Computed values

* ordered Sn0.125Ge0.125Si0.75 (P-42m, #111), P = 0.5 GPa: PBE change in volume -0.652 %
* PdAg4Cd2In (R-3m, #166), P = 3 GPa: PBE change in volume -3.283 %
* ZrNb3N4 (R-3m, #166), P = 2 GPa: PBE change in volume -0.674 %
* RbScTi2O6 (I-42m), at 2.5 GPa: r²SCAN change in volume -1.270 %